Simulation summary

## yttrium manganese tin silicide Y<sub>2</sub>Mn<sub>4</sub>SnSi<sub>3</sub> (Amm2)
HSE06 results
mean density of states in a window of roughly ±0.2 eV centred on E<sub>F</sub>: 0.252 states/eV per atom
spin polarization near E<sub>F</sub>: -28.02 %
highest spin moment of any atom: 4.105 Bohr magnetons

## Hg<sub>3</sub>BeSeTe<sub>3</sub> (Pmm2)
PBEsol+D3 results
calculated band gap E<sub>g</sub>: 0.00 eV

## scandium selenide Sc<sub>2</sub>Se<sub>3</sub> (Pnma)
PBEsol results
mean atomic volume: 20.5 Å³ per atom

## magnesium zinc telluride Mg<sub>3</sub>ZnTe<sub>4</sub> (R-3m)
PET-MAD-S 1.6 (machine-learned potential) results
formation energy per atom: -0.79 eV/atom